| crystal | space group | functional | highest polar longitudinal frequency [cm-1] |
|---|---|---|---|
| Ba2CrSnO6 | I4/mmm | r2SCAN+U and PBEsol+U | 657 |
| Y2AgCuO4 | P-6m2, hexagonal | DFT-r2SCAN | 730 |